bismuth sesquioxide (Bi2O3) (No. 114), (001)-oriented surface, slab thickness = 11.1 Å by r2SCAN+rVV10 => electron affinity (EA) 4.70 eV